DFT results

formula & space group & case & method & remark & result \\
\hline
gaseous Sr(allyl)2 & - & name: bis(allyl)strontium & binary-encounter-Bethe (BEB) theory on Hartree-Fock orbitals with an ωB97M-V threshold & not checked against measurements & σ$_{ion}$ (total, electron impact, 50 eV) 19.1 Å²; σ$_{ion}$ (total, electron impact, 70 eV) 19.5 Å²; σ$_{ion}$ (total, electron impact, 100 eV) 18.5 Å²; σ$_{ion}$ (total, electron impact, 200 eV) 14.1 Å²; σ$_{ion}$ (total, electron impact, 500 eV) 8.04 Å²; σ$_{ion}$ (total, electron impact, 1000 eV) 4.82 Å² \\
a-Si$_{3}$N$_{4}$ with 4.3 NH$_{2}$/nm² and 4.3 NH/nm² & - & bis(ethylcyclopentadienyl)ruthenium adsorbed on a full inhibitor layer of acetic acid (bound by AcOH + NH2* → C2H3O2* + NH3; 4.3 per nm²), less one molecule per cell,, 1.16 nm² supercell & ωB97M-V//r²SCAN+rVV10 & not checked against measurements; one patch of a glass that a learned potential made; the slab has a lower form & energy of molecular adsorption, with negative values meaning bound -1.12 eV \\
pristine am-InGaZnO$_{4}$ surface & - & C atom (in CH3; bonded to 3 H, and to In of the surface) of reacted AlMe3 (split into C2H6Al (on O and Zn) and CH3 (on In)), θ = 0.86 nm⁻² & HSE06 ΔSCF on r²SCAN+rVV10 geometries & not checked against measurements; one small patch, and a learned potential made the glass; other products may be lower & shift in C 1s binding energy from that of C bonded to 3 H and Al in gaseous trimethylaluminum (TMA) 0.08 eV \\
a single Mo adatom on two layers of pseudomorphic Zn on Cu(111) & - & - & transition-state theory on PBEsol with r²SCAN+rVV10's prefactor & not checked against measurements; the adatom is metastable, as it's lower once it enters or rearranges the surface; functionals disagree on its spin; the added element's arrangement is assumed & hopping rate per path in the easiest direction at 25 °C 320 s⁻¹; hopping rate per path in the easiest direction at 100 °C 40000 s⁻¹; hopping rate per path in the easiest direction at 250 °C 1e+07 s⁻¹; hopping rate per path in the easiest direction at 400 °C 2.1e+08 s⁻¹ \\
the aqueous cleavage of the Si-N bond of Si(NH2)3-NH2 (a cluster model of silicon nitride) by water (helped by ethylenediamine) & - & 3 further explicit waters, etchant at 1 mol/L, associative path & r²SCAN-D4/SMD//B3LYP-D4 & this method missed its lab check; ωB97M-V's Si-N barriers are far below those from measured etch rates & Gibbs free energy of activation ΔG‡ at 25 °C for the greatest climb from the reactants or any previously reached minimum 45.7 kJ/mol; log10 of the Eyring rate constant per bond (s⁻¹) at 25 °C and 1 M etchant 4.8 \\
the gas-phase reaction Y(iPr-amd)3 + H2O → Y(OH)(iPr-amd)2 + HiPr-amd & - & iPr-amd: N,N'-diisopropylacetamidinato & ωB97M-V//PBE0-D3(BJ) & not checked against measurements & heat of reaction at 298 K (ΔH, negative if exothermic) 56.7 kJ/mol; reaction Gibbs free energy at 298 K and 1 bar 31 kJ/mol; reaction Gibbs free energy at 500 K and 1 bar 13 kJ/mol; reaction Gibbs free energy at 700 K and 1 bar -6 kJ/mol \\
reaction Cu(dmap)* → Cu* + dmap* on Al-terminated θ-CuAl2(001) & - & dmap: 1-dimethylamino-2-propoxide & rev-vdW-DF2 & this method missed its lab check; the saddle has no imaginary mode on a rigid slab; the surface itself rearranges & reaction barrier measured from the adsorbed reactant 0.44 eV \\
germanium (Ge) & - & substitutional nitrogen adjacent to a hydrogen interstitial, at the measured lattice, charge 0, atom: N with 1 H at 1.06 Å and 3 Ge at 2.08 Å, part of the defect & r²SCAN ΔSCF & such values missed their lab check; one k-point can split like atoms by about 0.3 eV & N 1s binding energy minus that of nitrogen substituting for germanium in charge state -1 1.25 eV; N 1s BE shift due to initial-state effects, relative to the N-on-Ge defect at q = -1 1.14 eV; N 1s XPS shift due to final-state effects (referenced to nitrogen substituting for germanium in the -1 charge state) 0.11 eV \\
the gas-phase addition MoO2Cl2 + HI → MoO(OH)Cl2I & - & - & transition-state theory with Eckart tunneling on PW6B95-D3(BJ)//ωB97X-D3(BJ) & not checked against measurements; may be far slower at low pressure & log₁₀ of the rate coefficient in cm³ molecule⁻¹ s⁻¹ at 100 °C in the high-pressure limit -22.0; log₁₀ of the rate coefficient in cm³ molecule⁻¹ s⁻¹ at 200 °C in the high-pressure limit -20.3; log₁₀ of the rate coefficient in cm³ molecule⁻¹ s⁻¹ at 300 °C in the high-pressure limit -19.1; log₁₀ of the rate coefficient in cm³ molecule⁻¹ s⁻¹ at 400 °C in the high-pressure limit -18.2 \\
amorphous Si$_{28}$B$_{24}$N$_{54}$C$_{8}$H$_{10}$ cell representing SiBCN with 8 at.% H & - & one Ne atom, migration bottleneck in a single cell, within a ring of 7 Si, 2 B and 9 N, nearest atom of the unperturbed glass 1.73 Å from the center, Ne–H the shortest contact at 1.84 Å & r²SCAN on r²SCAN+rVV10 geometries & not checked against measurements; the glass is a bond-switching model; the top is approximate, as no saddle converged & E$_{TS}$ − E$_{gas}$ for permeation (TS: highest point of the easiest path through the glass, gas: free-gas reference state) 0.20 eV; E$_{TS}$ − E$_{min}$ for diffusion (TS: highest point of the easiest path through the glass, min: lowest-energy site) 0.27 eV \\
CuAu-ordered GaAlAs$_{2}$ & - & cadmium-for-gallium substitution, ordered alloy & r2SCAN & - & shortest Cd–As bond length, q = -1 2.60 Å; displacement of Cd from the lattice site in charge state -1 0.01 Å \\
elemental ruthenium (Ru) & P6$_{3}$/mmc, #194 & Ga substituting for Ru at the basal ⟨a⟩ edge dislocation, slip vector 1/3⟨11-20⟩, slip plane (0001), line sense along ⟨1-100⟩, linear defect density 1 per 9.3 Å & PBEsol & - & shortest bond length of Ga at the dislocation core 2.49 Å; q_Löwdin(Ga) at the dislocation core -0.73 e; distance from the dislocation core center to the most stable site 1.8 Å; excess Voronoi cell volume at its preferred segregation site in the solute-free core 8.9 % \\